First-principles data

Within r²SCAN+U+rVV10, FeBrCl2 (Imma) is found to have an average volume per atom of 26.0 Å3/atom.
Within r2SCAN, CoAl5 intermetallic (I4/mcm) is found to have an electron occupation of the 3d subshell per cobalt atom of 8.1, a mean energy of the filled cobalt 3d states measured from the Fermi level of -2.00 eV, an electron occupation of the 3p subshell per aluminum atom of 2.2 and a mean energy of the filled aluminum 3p states measured from the Fermi level of -3.92 eV.